Computed values

Task: estimate the r²SCAN with spin–orbit coupling result for p-type transport in HfP2S6 (space group Fdd2).
Answer: Seebeck coefficient S at T = 600 K and doping concentration 1e+18 cm⁻³ 727 μV K⁻¹, Seebeck coefficient S at T = 600 K and doping concentration 1e+19 cm⁻³ 529 μV K⁻¹, Seebeck coefficient S at T = 600 K and doping concentration 1e+20 cm⁻³ 330 μV K⁻¹ and Seebeck coefficient S at T = 600 K and doping concentration 1e+21 cm⁻³ 130 μV K⁻¹